Calculated properties

Crystal; Symmetry; Functional; Formation energy [eV per atom]
PbAl2ZrO6; P4/mmm; DFT-r2SCAN; -2.8
AlCoTeSe; P3m1; DFT (LDA); -0.2